Simulation summary

revTPSS run on LaY2S3 (space group No. 71) finished: calculated E_g = 0.00 eV
WC run on BaBiO2Cl (space group Cmcm) finished: atomic volume = 21.6 Å^3/atom
DFT (r2SCAN) run on MnFeNi (space group No. 156) finished: cell parameter a = 2.434 Å, lattice constant c = 6.002 Å
DFT (LDA) run on CrTaN2(010) surface (space group No. 8), film thickness 4.1 Å (remark: not the ground state) finished: density of states within about 0.2 eV of the Fermi energy = 0.775 states/eV per atom, spin polarization ratio near the Fermi energy = -0.56 %, maximum local spin moment = 1.345 μB
LDA+U run on Li2MnO2F(010) surface (space group No. 9), film thickness 8.7 Å finished: net magnetization = 0.67 Bohr magnetons per atom
DFT (LDA) run on GeBiSbTe4 (space group No. 160), 2D slab, 2L finished: CBM depth below vacuum = 4.34 eV
DFT (PBEsol) run on rammelsbergite (nickel diarsenide), Cu substituting for Ni, sublattice concentration 1/8 finished: density of states within about 0.4 eV of the Fermi energy = 0.389 states/eV per atom
PBEsol+D3 run on Sr2CuO4(001) surface (space group No. 139), film thickness 18.3 Å (remark: doubtful: it includes the strain energy of another functional's geometry) finished: surface energy γ = 0.80 J/m²